| Formula | Case | Functional | Remark | Reaction energy (from the free gas and the empty glass, negative if favourable) [eV] |
|---|---|---|---|---|
| a-Nb2O5 | reaction Nb-O + CH3OH → Nb-OCH3 + H-O of one molecule with one Nb-O bond, breaking one 2.05 Å bond, chosen for its low saddle-point energy, between an attacked Nb with 6 O ligands and a leaving O linking 2 Nb at an angle of 135° | r2SCAN+rVV10 | this method missed its lab check on reaction energies; a learned potential made the glass; the search is unsure in glasses with a metal; the attacked bond doesn't fully break | -0.22 |